Calculated properties

rhombohedral ordered MgS0.25Se0.75 [R3m]
functional: PET-OMat-S (machine-learned potential)
volume: 26 Å³/atom

PbSnTe2, (110) film, approximately 10 Å thick, {100} in cubic notation
functional: DFT-PBEsol
CBM depth below vacuum: 3.9 eV

(11-20) trigonal LiCuSn2 surface [P-3m1], slab thickness = 8.5 Å
functional: DFT-PBE
surface energy: 0.7 J/m2

monoclinic Cs4HfZrI8Br4 [C2/m]
functional: DFT-PBE
remark: doubtful
electron band mass: 1.08 m0

rhombohedral In5Ga2Sb7 [R3m]
functional: DFT-PBEsol
formation energy: -0.1 eV atom⁻¹

(1 0 0) orthorhombic Cu2GeSe3 surface [Imm2], slab thickness = 8.0 Å
functional: DFT-PBE
remark: doubtful: it includes the strain energy of another functional's geometry
surface energy: 0.2 J/m2

trigonal Pt2Al3 [P-3m1], aluminum-site tin (11-fold site), -0.8% (0001) epitaxial strain, dopant fraction 1/27
functional: DFT-PBEsol
length of lattice vector a: 4.174 Å
c-axis length: 5.241 Å
avg. dopant–NN distance (11 neighbors): 2.869 Å
ΔV/V (per-atom volumes): 0.589 %

PtNiAl2 [Pmn21]
functional: SevenNet-l3i5 (machine-learned potential)
Hill shear modulus: 41.91 GPa
VRH Young's modulus: 114.9 GPa
Poisson's ratio (Voigt–Reuss–Hill average): 0.370

tetragonal Sc2AlCu [P4/mmm]
functional: DFT (r2SCAN)
volume: 18 Å³/atom

monoclinic ordered BeBr0.5Cl1.5 [Cm]
functional: PET-OMAD-S+D3(BJ) (machine-learned potential)
formation energy: -1.4 eV atom⁻¹

(1 1 0) zinc blende ZnSe surface, slab thickness = 6.0 Å
functional: PBEsol+D3(BJ)
computed minimum direct band gap: 2.164 eV
expt.: bulk ZnSe (zincblende, F-43m): band gap 2.67 eV

trigonal ordered GaSe0.5S0.5 [P3m1], gallium-site zinc (site 4 of 8), 12.5% Zn-doped
functional: PBE+D3(BJ)
length of lattice vector a: 3.704 Å
c-axis length: 30.87 Å
avg. dopant–NN distance (4 neighbors): 2.402 Å
ΔV/V (per-atom volumes): -1.033 %